formula & space group & case & functional & result & expt. \\
\hline
tungsten platinum sulfide WPtS₄ & - & 2D slab & r²SCAN & near-Fermi-level density of states (DOS, window half-width ≈ 0.2 eV) 0.426 states/eV per atom & - \\
hafnium niobium titanium nitride Hf₃NbTi₂N₆ & C2/m & - & PET-OMAD-S (machine-learned potential) & shear modulus (VRH average) 148.7 GPa; Hill Young's modulus EH 377.4 GPa; Poisson's ratio (Voigt–Reuss–Hill average) 0.269; speed of sound (longitudinal, polycrystalline) 6.680 km s⁻¹; aggregate shear-wave velocity VS 3.753 km s⁻¹; Debye temperature derived from elastic moduli 566.1 K & - \\
intermetallic DyY & R3̄m & - & PET-OMat-S (machine-learned potential) & shear modulus (VRH average) 17.58 GPa; Hill Young's modulus EH 45.51 GPa; ΔE relative to P6̄m2 20.08 meV/atom; Poisson's ratio (Voigt–Reuss–Hill average) 0.294; speed of sound (longitudinal, polycrystalline) 3.031 km s⁻¹; aggregate shear-wave velocity VS 1.637 km s⁻¹ & - \\
AuCuIn & F-43m & - & PET-OMAD-S (machine-learned potential) & atomic volume 19.6 A^3/atom & - \\
In₄BAl₃N₈ & Cm & - & PET-MAD-S 1.6 (machine-learned potential) & formation enthalpy -0.55 eV per atom & - \\
B2 CsF & - & - & B3PW91 & calculated minimum vertical band gap 8.486 eV & - \\
B1 RbF & - & - & r²SCAN & shear modulus (VRH average) 14.35 GPa; Hill Young's modulus EH 37.30 GPa; c11 66.47 GPa; c12 13.20 GPa; c44 9.24 GPa & shear modulus 12.84 GPa (NaCl structure, polycrystal, 298 K, Voigt-Reuss-Hill average of single-crystal constants, from single-crystal elastic constants), Young's modulus 33.35 GPa (NaCl structure, polycrystal, 298 K, Voigt-Reuss-Hill average of single-crystal constants, from single-crystal elastic constants), C11 55.2 GPa (NaCl type, single crystal, 298 K), C12 13.95 GPa (300 K), C44 9.1 GPa (rock salt, single crystal) \\
lead lanthanum titanium oxide PbLa₂TiO₆ & R3̄ & - & r2SCAN0 & calculated band gap Eg 4.25 eV & - \\